Computed values

RbZn₂BO₃Br₂ [R32, #155], neutral Zn-on-Br antisite defect, 36-atom simulation cell, with respect to the elemental phases | HSE06 | formation energy E_f 4.5 eV
Ti₂PtCu intermetallic [P4/mmm, #123], neutral C in an interstitial position, 32-atom simulation cell, with respect to the elemental phases | LDA (remark: doubtful: it includes the strain energy of another functional's geometry) | formation energy E_f -0.8 eV
niobium titanium carbide (Nb₂Ti₃C₅) [C2/m, #12], neutral Nb-on-Ti antisite defect (site 1 of 2), 30-atom simulation cell, with respect to the elemental phases | r2SCAN | formation energy E_f 0.8 eV
In₃AsSb₂ [P3m1, #156], neutral missing Sb atom (site 1 of 4), 36-atom simulation cell, with respect to the elemental phases | MS0 (remark: doubtful: it includes the strain energy of another functional's geometry) | formation energy E_f 2.3 eV
CrPd₁₄Ga intermetallic [P4/mmm, #123], neutral Cr-on-Pd antisite defect (site 2 of 5), 32-atom simulation cell, with respect to the elemental phases | r2SCAN | formation energy E_f -0.5 eV
TaRhCu2 [I-4m2], neutral Rh-on-Cu antisite (site 1 of 2), 36-atom cell, from the pure elements | PBEsol | formation energy E_f -1.1 eV
Ga₆AlAs₆Sb [R3m, #160], neutral missing As atom (site 5 of 6), 42-atom simulation cell, with respect to the elemental phases | OFR2 (remark: doubtful: it includes the strain energy of another functional's geometry) | formation energy E_f 3.5 eV
RuRhAl₂ intermetallic [Fm3̄m, #225], neutral missing Rh atom, 32-atom simulation cell, with respect to the elemental phases | r2SCAN (remark: doubtful) | formation energy E_f 3.2 eV
InGa₃P₃As [Amm2, #38], neutral missing As atom, 32-atom simulation cell, with respect to the elemental phases | PBEsol | formation energy E_f 3.3 eV
Ag₂Cu₃Al₈ intermetallic [Cmmm, #65], neutral missing Al atom (10-fold site), 26-atom simulation cell, with respect to the elemental phases | HSE06 (remark: doubtful: it includes the strain energy of another functional's geometry) | formation energy E_f 1.3 eV
Cs5Br3I2 [C2/m], neutral I interstitial, 30-atom cell, from the pure elements | r2SCAN | formation energy E_f 0.5 eV
Nb₅Si₂P [Fmmm, #69], neutral P-on-Si antisite defect, 32-atom simulation cell, with respect to the elemental phases | MACE-MPA-0 (machine-learned potential) | formation energy E_f -0.4 eV
Mg₂Zn₄SeTe₅ [P3m1, #156], neutral missing Te atom (site 4 of 5), 36-atom simulation cell, with respect to the elemental phases | r2SCAN+D3(BJ)-ATM | formation energy E_f 3.6 eV
zirconium tungsten molybdenum sulfide (Zr₂WMoS₈) [Pmm2, #25], neutral F in an interstitial position, 24-atom simulation cell, with respect to the elemental phases | rVV10 (remark: doubtful: the cell, or its vacuum, may be too small for this result) | formation energy E_f -1.7 eV
Y3PdAuAgIn3 [P3], neutral Y-on-In antisite, 27-atom cell, from the pure elements | PBEsol | formation energy E_f 0.9 eV
strontium iridium indium antimonide (Sr₂Ir₄InSb₃) [P4̄m2, #115], neutral missing Sb atom (5-fold site), 40-atom simulation cell, with respect to the elemental phases | PET-OMAD-S (machine-learned potential) | formation energy E_f 3.4 eV